{"formula": "VRh", "sg": "Cmmm", "xc": "DFT (LDA)", "lowest optical phonon at the zone centre (negative if imaginary) [cm⁻¹]": 141.3}
{"formula": "Zn3MoO6", "sg": "R3", "case": "-1% biaxial strain in the (0001) plane", "xc": "DFT (r2SCAN)", "volume [Å³ per atom]": 11}